When the Y_Mg defect in ilmenite-type MgO3Ti (site fraction 1/8) is calculated with SevenNet-0+D3(BJ) (machine-learned potential), the substitutional energy is -1.25 eV.

We ran r2SCAN+rVV10 on monoclinic Cd3S4Se2Zn3 (Cm) and found that its V/N is 23.0 Å^3/atom.